DFT results

- ordered NiGe0.5Si0.5 [P21/m]: DFT-PBEsol electronic density of states near the Fermi level (within about 0.2 eV) 0.264 states/eV per atom
- ruthenium dioxide (RuO2) [P42/mnm], substitutional Cl on the O site, 1/16 substitution: DFT-PBEsol substitution energy E_sub 2.46 eV